crystal & case & method & remark & activation energy E$_a$ from the lowest-energy pre-reaction state at the bond [eV] \\
\hline
compacted amorphous SiO$_2$ & reaction Si-O + H2O → Si-OH + H-O of one molecule with one Si-O bond, attack on Si bonded to 4 O, cleaving one typical 1.62 Å bond to O that bridges 2 Si at 137° & r²SCAN on r²SCAN+rVV10 geometries & barely checked against measurements; the glass is a bond-switching model; other bonds change too; probably about 0.2 eV too low, to judge by coupled cluster on molecules; includes the molecule's move from another atom, where it may react more easily; the attacked bond doesn't fully break & 2.00 \\